Calculated properties

r²SCAN+rVV10//rev-vdW-DF2 run on CH3NCH2 adsorbed on an aluminum-terminated γ-TiAl(110) slab (remark: the same calculation in rev-vdW-DF2 missed its lab check on binding energies; the slab's lower magnetic state isn't used) finished: harmonic ΔG_ads at 200 °C, 10 Pa = -0.29 eV, harmonic ΔG_ads at 300 °C, 10 Pa = -0.01 eV, harmonic ΔG_ads at 400 °C, 10 Pa = 0.27 eV
rev-vdW-DF2 run on Ru(C6H6)(chd) adsorbed on Ru(10-11), chd: 1,3-cyclohexadiene (remark: this method missed its lab check on binding energies) finished: harmonic ΔG_ads at 200 °C, 10 Pa = -0.58 eV, harmonic ΔG_ads at 300 °C, 10 Pa = -0.30 eV, harmonic ΔG_ads at 400 °C, 10 Pa = -0.01 eV
optB88-vdW//rev-vdW-DF2 run on SiHI3(ads) on Si-terminated MoSi2(112), tetragonal phase (remark: the same calculation in rev-vdW-DF2 missed its lab check on binding energies; a pose with a barely broken bond is lower; some starts fell apart, so it may be short-lived) finished: harmonic ΔG_ads at 200 °C, 10 Pa = 0.47 eV, harmonic ΔG_ads at 300 °C, 10 Pa = 0.73 eV, harmonic ΔG_ads at 400 °C, 10 Pa = 1.00 eV
optB88-vdW//rev-vdW-DF2 run on C2H4 adsorbed on W(110) (remark: the same calculation in rev-vdW-DF2 missed its lab check on binding energies) finished: harmonic ΔG_ads at 200 °C, 10 Pa = -0.51 eV, harmonic ΔG_ads at 300 °C, 10 Pa = -0.25 eV, harmonic ΔG_ads at 400 °C, 10 Pa = 0.00 eV
rev-vdW-DF2 run on HBr adsorbed on Si-terminated C49-TiSi2(021) (axes a < c < b) (remark: this method missed its lab check on binding energies; some starts fell apart, so it may be short-lived) finished: harmonic ΔG_ads at 200 °C, 10 Pa = 0.75 eV, harmonic ΔG_ads at 300 °C, 10 Pa = 0.96 eV, harmonic ΔG_ads at 400 °C, 10 Pa = 1.16 eV
optB88-vdW//rev-vdW-DF2 run on CH3CHCH2 adsorbed on Ir(111) (remark: the same calculation in rev-vdW-DF2 missed its lab check on binding energies) finished: harmonic ΔG_ads at 200 °C, 10 Pa = -0.01 eV, harmonic ΔG_ads at 300 °C, 10 Pa = 0.26 eV, harmonic ΔG_ads at 400 °C, 10 Pa = 0.53 eV
rev-vdW-DF2 run on adsorbed Rh(CH2CHCH2)3 on Rh(211) (remark: this method missed its lab check on binding energies; some starts fell apart, so it may be short-lived) finished: harmonic ΔG_ads at 200 °C, 10 Pa = -3.02 eV, harmonic ΔG_ads at 300 °C, 10 Pa = -2.73 eV, harmonic ΔG_ads at 400 °C, 10 Pa = -2.45 eV
r²SCAN+rVV10//rev-vdW-DF2 run on SiCl2I2 on the Co/Si-terminated (100) surface of CoSi (remark: the same calculation in rev-vdW-DF2 missed its lab check on binding energies; an adsorbed state has a lower form, perhaps behind a barrier; the slab's lower magnetic state isn't used) finished: harmonic ΔG_ads at 200 °C, 10 Pa = -0.24 eV, harmonic ΔG_ads at 300 °C, 10 Pa = 0.03 eV, harmonic ΔG_ads at 400 °C, 10 Pa = 0.29 eV
r²SCAN+rVV10//rev-vdW-DF2 run on Si-terminated TiSi(210) slab with SiH3Cl adsorbed (bulk axes b < c < a) (remark: the same calculation in rev-vdW-DF2 missed its lab check on binding energies) finished: harmonic ΔG_ads at 200 °C, 10 Pa = -0.21 eV, harmonic ΔG_ads at 300 °C, 10 Pa = 0.05 eV, harmonic ΔG_ads at 400 °C, 10 Pa = 0.31 eV
optB88-vdW//rev-vdW-DF2 run on AlBr3 adsorbate on Al3Ta(110), Al-terminated (remark: the same calculation in rev-vdW-DF2 missed its lab check on binding energies) finished: harmonic ΔG_ads at 200 °C, 10 Pa = -1.09 eV, harmonic ΔG_ads at 300 °C, 10 Pa = -0.83 eV, harmonic ΔG_ads at 400 °C, 10 Pa = -0.57 eV
optB88-vdW//rev-vdW-DF2 run on Co(Me-amd)2 adsorbed on Si-terminated CoSi2(111), Me-amd: N,N'-dimethylacetamidinate (remark: the same calculation in rev-vdW-DF2 missed its lab check on binding energies) finished: harmonic ΔG_ads at 200 °C, 10 Pa = -2.13 eV, harmonic ΔG_ads at 300 °C, 10 Pa = -1.74 eV, harmonic ΔG_ads at 400 °C, 10 Pa = -1.36 eV
optB88-vdW//rev-vdW-DF2 run on CH3C(O)CHCCH2 adsorbate on NiSi2(111), Si-terminated (remark: the same calculation in rev-vdW-DF2 missed its lab check on binding energies) finished: harmonic ΔG_ads at 200 °C, 10 Pa = -1.23 eV, harmonic ΔG_ads at 300 °C, 10 Pa = -0.90 eV, harmonic ΔG_ads at 400 °C, 10 Pa = -0.58 eV
optB88-vdW//rev-vdW-DF2 run on SiI3N(CH3)2 adsorbate on Mo5Si3(110), Si-terminated (remark: the same calculation in rev-vdW-DF2 missed its lab check on binding energies) finished: harmonic ΔG_ads at 200 °C, 10 Pa = 0.31 eV, harmonic ΔG_ads at 300 °C, 10 Pa = 0.60 eV, harmonic ΔG_ads at 400 °C, 10 Pa = 0.89 eV
r²SCAN+rVV10//rev-vdW-DF2 run on CH3CH2NHCH3 adsorbed on Ni/Si-terminated NiSi(111) (remark: the same calculation in rev-vdW-DF2 missed its lab check on binding energies) finished: harmonic ΔG_ads at 200 °C, 10 Pa = -0.45 eV, harmonic ΔG_ads at 300 °C, 10 Pa = -0.19 eV, harmonic ΔG_ads at 400 °C, 10 Pa = 0.07 eV
optB88-vdW//rev-vdW-DF2 run on adsorbed CH3C(O)CHCCH2 on Mo(321) (remark: the same calculation in rev-vdW-DF2 missed its lab check on binding energies) finished: harmonic ΔG_ads at 200 °C, 10 Pa = -2.95 eV, harmonic ΔG_ads at 300 °C, 10 Pa = -2.63 eV, harmonic ΔG_ads at 400 °C, 10 Pa = -2.30 eV
rev-vdW-DF2 run on ScI3 on the Al/Sc-terminated (111) surface of Al3Sc (remark: this method missed its lab check on binding energies) finished: harmonic ΔG_ads at 200 °C, 10 Pa = -2.18 eV, harmonic ΔG_ads at 300 °C, 10 Pa = -1.90 eV, harmonic ΔG_ads at 400 °C, 10 Pa = -1.63 eV